DFT results

When Pb2SeSrTe2 (C2/m, #12) is calculated with DFT-HSE06, the energy of mixing from SrPb2Te3 and SrPb2Se3 in the P-3m1 structure is 6.463 meV/atom.